Formula; Symmetry; Case; Functional; Remark; γ_surf [J/m2]
Ru3CoSb9Te3; R3; (02-21) facet, no spin; r2SCAN; may be polar; 0.85
MgCuCsTe3; Cmcm; (112) facet; r2SCAN+rVV10; perhaps lowered by a distortion; 0.25
CuPt4La; P-6m2; (21-30) facet; r2SCAN; -; 1.69
Zn7(CN2)6(OH)F; Imm2; (110) facet; r2SCAN+rVV10; may be polar; 0.86
AlSc3Mg2S8; R-3m; (02-21) facet; r2SCAN; -; 0.73
Re2TaTi; R-3m; (0001) facet; PBEsol; -; 3.60
V2HfSr3O9; P-3m1; (01-11) facet; r2SCAN; -; 1.23
La6TlTe8; Fm-3m; (100) facet; r2SCAN+rVV10; -; 0.51
Ge2As2S7; Pna21; (001) facet; r2SCAN; -; 0.01
GaZn2GeI3; Pmm2; (010) facet; r2SCAN; -; 0.19
Ti4CO2; Cmmm; (010) facet; r2SCAN; -; 1.62
FeMnGe2; P21; (101) facet; r2SCAN; -; 0.83
NO2F; Cmc21; (110) surface; r2SCAN+rVV10; -; 0.11
Ti7AlLa4Ba4O21N3; P1; (1-10) facet; r2SCAN; -; 1.12
Sc2SiBSe; P-6m2; (10-12) facet; r2SCAN; -; 1.08
KPbSb; Pnma; (101) surface; r2SCAN; -; 0.27
Fe4CoTe4; Pmm2; (001) facet; r2SCAN; may be polar; 0.16
W2PbO6; Fm-3m; (221) facet; r2SCAN; -; 1.23
TiW3; R-3m; (10-17) surface; r2SCAN; -; 3.36
SnZn2SiN4; I-4; (101) facet; r2SCAN; may be polar; 2.43
WP; P63/mmc; (10-10) facet; r2SCAN; -; 1.49
Cs2RbBiTe3; Pnma; (011) surface; r2SCAN+rVV10; perhaps lowered by a distortion; 0.20
FeTaAs; F-43m; (110) facet, no spin; r2SCAN; -; 2.43
Ta4Sr3KO12; P4/mmm; (111) facet; r2SCAN; -; 1.37